Simulation summary

TiWB2 in Amm2 / PBEsol / resistivity at 300 K of a square wire 8 nm wide: 25.5 μΩ cm